First-principles data

Task: estimate the r2SCAN+U result for AgPb2Cu2V3O12 (space group I41/a).
Answer: rigidity modulus 24 GPa and Young's modulus (Y) 67 GPa

Q: What does r²SCAN give for MgBe3GeN4 (space group P3m1)?
A: The maximum electromechanical coupling coefficient k_t² is 2.0 %, the highest longitudinal piezoelectric charge constant is 3.0 pC/N, the largest e33 over all crystal orientations is 0.92 C/m2, the maximum effective transverse piezoelectric coefficient e31,f is 0.70 C/m2, the largest g33 over all crystal orientations is 24.3 mV m/N and the highest thin-film figure of merit for energy harvesting (e31,f²/ε) is 5.0 GPa.

Task: estimate the r2SCAN+rVV10 result for AgAuSiSe3 (space group Cc).
Answer: rigidity modulus 14 GPa and Young's modulus (Y) 37 GPa

Q: What does r2SCAN+rVV10 give for ordered WTe0.5S1.5 (space group Pm)?
A: The density is 8.14 g/cm³, the E_hull (compound itself excluded from the hull) is 37 meV per atom and the atomisation energy per atom is 5.43 eV atom⁻¹.

Q: What does r²SCAN give for Sc2CuN (space group P4/mmm)?
A: The rigidity modulus is 85 GPa and the Young's modulus (Y) is 212 GPa.

Q: What does r²SCAN give for CsBaSb (space group Pnma)?
A: The max. principal κL (300 K, BTE, r2SCAN) is 1.07 W/(m·K).

Q: What does an independent-particle absorption spectrum (r2SCAN+U) give for Sr2CuTaO6 (space group C2/m)?
A: The theoretical maximum solar cell efficiency for a film 100 nm thick is 27.8 %.

Task: estimate the r2SCAN+U result for CaV2O4 (space group I4_1/a).
Answer: heat of formation -2.74 eV atom⁻¹

Task: estimate the Boltzmann equation in PET-OMat, on a structure that the potential relaxed and DFT didn't result for NiSnSi2O7 (space group C2) (temperature: 300).
Answer: off-diagonal share of the lattice thermal conductivity at room temperature in an MLIP-based BTE calculation 8.00 %, τ_4ph⁻¹/τ_tot⁻¹ for heat-carrying phonons at room temperature (machine-learned potential, Boltzmann equation) 16.0 %, phonon mean-free-path at a normalised accumulated thermal conductivity of 0.5 at room temperature (Peierls–Boltzmann equation, ML interatomic potential) 20.3 nm, a-axis lattice thermal conductivity at room temperature (BTE, machine-learned potential) 3.39 W/(m·K), lattice thermal conductivity κb at room temperature from BTE calculations with an ML potential 4.13 W/(m·K) and c-axis κ_lat at room temperature from Boltzmann transport with a machine-learned force field 4.96 W/(m·K)

Task: estimate the r²SCAN result for the (231) facet of YW4C4 (space group I4/m).
Answer: E_vac − EF 4.05 eV

Task: estimate the r²SCAN result for YAu8Al4 (space group I4/mmm).
Answer: mean atomic volume 17.6 Å³ per atom

Task: estimate the r²SCAN result for the (111) facet of LaAl3Sn2O8 (space group Pn-3m) (remark: may be polar).
Answer: surface energy per unit area 1.12 J/m2

Task: estimate the Boltzmann equation in r2SCAN result for Zn4B6O12S (space group I-43m).
Answer: average phonon linewidth-to-frequency ratio at room temperature from the Boltzmann transport equation with r2SCAN 0.92 %

Task: estimate the r2SCAN+rVV10 result for Zn4In2As3I5 (space group Pmm2).
Answer: mean atomic volume 30.8 Å³ per atom

Q: What does r2SCAN+U give for TlVTeO6 (space group Cc)?
A: The bulk modulus K is 109 GPa.

Task: estimate the r2SCAN+U result for Rh2WO6 (space group P-31m).
Answer: mean atomic volume 10.4 Å³ per atom

Task: estimate the Boltzmann equation in the hybrid HSE06 result for LaMgIO6 (space group P312) (temperature: 300).
Answer: orientationally averaged κph at room temperature from the BTE with HSE06 force constants 6.66 W/(m·K), lowest directional lattice thermal conductivity at room temperature from the Boltzmann transport equation with HSE06 6.44 W/(m·K), ratio of maximum to minimum directional lattice thermal conductivity at room temperature from the Boltzmann transport equation with HSE06 1.05, HSE06 mean relative line width of the phonon modes at room temperature from the Peierls-Boltzmann equation 1.41 % and κC/(κP + κC) at room temperature (phonon BTE, HSE06) 2.86 %

Q: What does r²SCAN give for the (001) facet of GdAu3O6 (space group C2/c)?
A: The surface energy per unit area is 1.16 J/m2.

Task: estimate the DD-r2SCANH with spin-orbit coupling result for BaLa4Si3O13 (space group P-6).
Answer: offset of the lowest direct gap above the band gap computed with DD-r²SCANH 0.00 eV

Q: What does the Boltzmann equation for a metal (r2SCAN, scaled by Ziman's formula, with PBEsol's spin-orbit correction) give for ordered Ta0.5Nb0.5Mo (space group Fm-3m) (spin-orbit: if heavy)?
A: The ρph(77 K) from Ziman's formula (r2SCAN, with any SOC correction) is 0.58 micro-ohm cm.

Q: What does r²SCAN give for Mg2ZnO3 (space group Immm) (temperature: 300)?
A: The lattice thermal conductivity along the c axis at room temperature (BTE, r2SCAN) is 15.37 W/(m·K).

Q: What does r²SCAN give for Zr5Al3 (space group I4/mcm)?
A: The bulk modulus K is 107 GPa.

Q: What does r2SCAN, without spin-orbit coupling, over all directions give for Li2GeS3 (space group P61)?
A: The conduction-band effective mass is 0.92 m_0.

Q: What does r2SCANh give for LaAgO2 (space group R-3m)?
A: The mean atomic volume is 19.4 Å³ per atom.

Task: estimate the an independent-particle absorption spectrum (r2SCAN, shifted to HSE06's gap) result for PtGaIrSiS2 (space group P2_1) (gap: HSE06, wavelength: 230, thickness: 500).
Answer: theoretical absorption onset relative to the band gap 0.08 eV, refractive index at 230 nm 2.80 and birefringence at 230 nm 0.775

Task: estimate the HSE result for Ag2SiTe3 (space group Cc).
Answer: theoretical E_gap 1.00 eV

Task: estimate the perturbation theory (r2SCAN) result for MgSb2Te2Se2 (space group R-3m) (temperature: 300, bands: hse06, carriers: electrons, doping: 19).
Answer: ε∞ (AMSET input) 15.7

Q: What does r²SCAN give for Na4Cd3V3O12Cl (space group P-43n)?
A: The mean atomic volume is 18.7 Å³ per atom.

Q: What does r2SCAN+rVV10 give for AgCuHgZnBr6 (space group C2)?
A: The bulk modulus K is 20 GPa.

Q: What does r²SCAN give for the (010) facet of ordered SnTe0.2S0.8 (space group Cmc2_1)?
A: The ionization potential is 4.86 eV.

Q: What does r²SCAN give for BAsO3 (space group Pna2_1)?
A: The net magnetic moment μ is 0.00 μB per atom.

Task: estimate the r²SCAN result for GeB3 (space group Imma).
Answer: mean atomic volume 10.6 Å³ per atom